Calculated properties

Compound & Space group & Functional & Result \\
\hline
Al2GaN3 & #164 & PET-OMAD-S (machine-learned potential) & C44 147.5 GPa; ν (Hill average) 0.227; longitudinal wave speed cL in a polycrystal 9.743 km/s; shear sound speed (polycrystalline) 5.793 km/s; Debye temperature from elastic wave velocities 929.6 K \\
Sn3SiGe & R3m & GFN1-xTB (tight binding) & C44 16.43 GPa; frequency of the highest optical mode at Γ in the computed cell 376.3 1/cm; ΔE_mix vs. R3m Sn3Ge2 and R3m Sn3Si2 -48.13 meV per atom; ν (Hill average) 0.361; Vickers hardness predicted by an empirical model 2.968 GPa; longitudinal wave speed cL in a polycrystal 4.165 km/s \\
TiPtNi2 & #123 & PET-OMat-S (machine-learned potential) & C44 138.0 GPa; ν (Hill average) 0.290; longitudinal wave speed cL in a polycrystal 5.540 km/s; shear sound speed (polycrystalline) 3.011 km/s; Debye temperature from elastic wave velocities 425.8 K \\
Pd2CuIn & #139 & PET-OMat-S (machine-learned potential) & C44 65.42 GPa; ν (Hill average) 0.347; longitudinal wave speed cL in a polycrystal 4.362 km/s; shear sound speed (polycrystalline) 2.114 km/s; Debye temperature from elastic wave velocities 282.5 K \\
CaIrRhO6 & P312 & MACE-MPA-0 (machine-learned potential) & C44 31.10 GPa; ν (Hill average) 0.327; longitudinal wave speed cL in a polycrystal 4.878 km/s; shear sound speed (polycrystalline) 2.471 km/s; Debye temperature from elastic wave velocities 346.9 K \\
PtCuAl2 & #119 & SevenNet-l3i5 (machine-learned potential) & C44 4.92 GPa; ν (Hill average) 0.447; longitudinal wave speed cL in a polycrystal 4.345 km/s; shear sound speed (polycrystalline) 1.349 km/s; Debye temperature from elastic wave velocities 189.9 K \\
ordered HgS0.4Se0.6 & #160 & PBEsol & C44 12.72 GPa; ν (Hill average) 0.376; longitudinal wave speed cL in a polycrystal 3.063 km/s; shear sound speed (polycrystalline) 1.366 km/s; Debye temperature from elastic wave velocities 152.2 K \\
In2GaAl2P5 & I-4m2 & PET-MAD-S 1.6 (machine-learned potential) & C44 52.38 GPa; ν (Hill average) 0.270; Vickers hardness predicted by an empirical model 6.028 GPa; longitudinal wave speed cL in a polycrystal 5.799 km/s; shear sound speed (polycrystalline) 3.257 km/s; Debye temperature from elastic wave velocities 382.6 K \\
YAg2GaS4 & #82 & MACE-MPA-0 (machine-learned potential) & C44 14.71 GPa; ν (Hill average) 0.394; longitudinal wave speed cL in a polycrystal 3.848 km/s; shear sound speed (polycrystalline) 1.608 km/s; Debye temperature from elastic wave velocities 185.8 K \\
KCsLi2S2 & #99 & PET-MAD-S 1.6 (machine-learned potential) & C44 10.39 GPa; ν (Hill average) 0.235; longitudinal wave speed cL in a polycrystal 3.860 km/s; shear sound speed (polycrystalline) 2.270 km/s; Debye temperature from elastic wave velocities 258.1 K \\
In4PAs2Sb & P-4m2 & PET-OMat-S (machine-learned potential) & C44 31.82 GPa; ν (Hill average) 0.283; Vickers hardness predicted by an empirical model 3.585 GPa; longitudinal wave speed cL in a polycrystal 3.885 km/s; shear sound speed (polycrystalline) 2.138 km/s; Debye temperature from elastic wave velocities 227.2 K \\
Ca2Co3Ag & R-3m & MACE-MPA-0 (machine-learned potential) & C44 31.72 GPa; ν (Hill average) 0.303; longitudinal wave speed cL in a polycrystal 4.519 km/s; shear sound speed (polycrystalline) 2.400 km/s; Debye temperature from elastic wave velocities 308.6 K \\
Ti2PdNi3Al2 & #115 & PET-OMat-S (machine-learned potential) & C44 78.45 GPa; ν (Hill average) 0.365; longitudinal wave speed cL in a polycrystal 5.787 km/s; shear sound speed (polycrystalline) 2.667 km/s; Debye temperature from elastic wave velocities 376.4 K \\
Ga4AlN5 & R3m & GFN1-xTB (tight binding) & C44 47.90 GPa; ν (Hill average) 0.267; Vickers hardness predicted by an empirical model 8.128 GPa; longitudinal wave speed cL in a polycrystal 5.894 km/s; shear sound speed (polycrystalline) 3.323 km/s; Debye temperature from elastic wave velocities 470.4 K \\
ordered In0.2Ga0.8P & #119 & GFN1-xTB (tight binding) & C44 46.91 GPa; ν (Hill average) 0.279; Vickers hardness predicted by an empirical model 5.593 GPa; longitudinal wave speed cL in a polycrystal 5.525 km/s; shear sound speed (polycrystalline) 3.057 km/s; Debye temperature from elastic wave velocities 356.6 K \\
ZrAuZn4 & #191 & SevenNet-0 (machine-learned potential) & C44 14.10 GPa; ν (Hill average) 0.395; longitudinal wave speed cL in a polycrystal 4.004 km/s; shear sound speed (polycrystalline) 1.671 km/s; Debye temperature from elastic wave velocities 221.1 K \\
ordered AlP0.75As0.25 & #160 & GFN1-xTB (tight binding) & C44 30.89 GPa; ν (Hill average) 0.280; Vickers hardness predicted by an empirical model 5.364 GPa; longitudinal wave speed cL in a polycrystal 6.606 km/s; shear sound speed (polycrystalline) 3.650 km/s; Debye temperature from elastic wave velocities 435.6 K \\
MgTl2SnS4 & #121 & PET-OMAD-S (machine-learned potential) & C44 9.41 GPa; ν (Hill average) 0.306; longitudinal wave speed cL in a polycrystal 2.926 km/s; shear sound speed (polycrystalline) 1.547 km/s; Debye temperature from elastic wave velocities 177.7 K \\
CdZn4S5 & R3m & PET-OMat-S (machine-learned potential) & C44 25.43 GPa; ν (Hill average) 0.303; longitudinal wave speed cL in a polycrystal 5.001 km/s; shear sound speed (polycrystalline) 2.658 km/s; Debye temperature from elastic wave velocities 318.9 K \\
Pb3SiO6 & #148 & MACE-MPA-0 (machine-learned potential) & C44 39.33 GPa; ν (Hill average) 0.351; longitudinal wave speed cL in a polycrystal 4.453 km/s; shear sound speed (polycrystalline) 2.133 km/s; Debye temperature from elastic wave velocities 302.6 K \\
NaBeSb & #187 & AM05 & C44 4.88 GPa; ν (Hill average) 0.273 \\
BaNa2Mg & Fm-3m & PBEsol & C44 7.10 GPa; polarization-averaged intraband plasma energy 3.381 eV; direction-averaged ρλ 21.34 10⁻¹⁶ Ω m²; ν (Hill average) 0.361 \\
ordered HgSe0.75Te0.25 & #156 & PET-MAD-S 1.6 (machine-learned potential) & C44 9.49 GPa; ν (Hill average) 0.375; longitudinal wave speed cL in a polycrystal 2.775 km/s; shear sound speed (polycrystalline) 1.240 km/s; Debye temperature from elastic wave velocities 132.3 K \\
Cs2GaF5 & #123 & PET-MAD-S 1.6 (machine-learned potential) & C44 15.41 GPa; ν (Hill average) 0.275; longitudinal wave speed cL in a polycrystal 3.393 km/s; shear sound speed (polycrystalline) 1.890 km/s; Debye temperature from elastic wave velocities 226.0 K \\
Li2BaTiO4 & #121 & rigid-ion Morse (force field) & C44 21.35 GPa; ν (Hill average) 0.321; longitudinal wave speed cL in a polycrystal 5.242 km/s; shear sound speed (polycrystalline) 2.690 km/s; Debye temperature from elastic wave velocities 377.8 K \\
NaBiSeTe & R3m & PET-MAD-S 1.6+D3(BJ) (machine-learned potential) & C44 21.93 GPa; ν (Hill average) 0.249; longitudinal wave speed cL in a polycrystal 3.142 km/s; shear sound speed (polycrystalline) 1.816 km/s; Debye temperature from elastic wave velocities 194.9 K \\
TiZr3S5Se3 & #156 & rVV10 & C44 6.19 GPa; ν (Hill average) 0.279 \\
NaCd2InBr6 & #146 & MACE-MPA-0 (machine-learned potential) & C44 6.02 GPa; frequency of the highest optical mode at Γ in the computed cell 155.2 1/cm; ν (Hill average) 0.376; longitudinal wave speed cL in a polycrystal 2.616 km/s; shear sound speed (polycrystalline) 1.167 km/s; Debye temperature from elastic wave velocities 123.1 K \\
GaMg2Ge & R3m & PET-OMat-S (machine-learned potential) & C44 9.23 GPa; ν (Hill average) 0.417; longitudinal wave speed cL in a polycrystal 3.788 km/s; shear sound speed (polycrystalline) 1.432 km/s; Debye temperature from elastic wave velocities 173.2 K \\
CdAl4P4Se & #160 & PET-OMAD-S (machine-learned potential) & C44 32.93 GPa; ν (Hill average) 0.289; longitudinal wave speed cL in a polycrystal 6.229 km/s; shear sound speed (polycrystalline) 3.392 km/s; Debye temperature from elastic wave velocities 404.1 K \\
HgZn3S2Te2 & #156 & Stillinger-Weber (force field) & C44 23.58 GPa; ν (Hill average) 0.348; longitudinal wave speed cL in a polycrystal 4.563 km/s; shear sound speed (polycrystalline) 2.204 km/s; Debye temperature from elastic wave velocities 251.8 K \\
Ga5AlPBi5 & P3m1 & PET-OMat-S (machine-learned potential) & C44 17.93 GPa; ν (Hill average) 0.265; longitudinal wave speed cL in a polycrystal 3.186 km/s; shear sound speed (polycrystalline) 1.802 km/s; Debye temperature from elastic wave velocities 188.9 K \\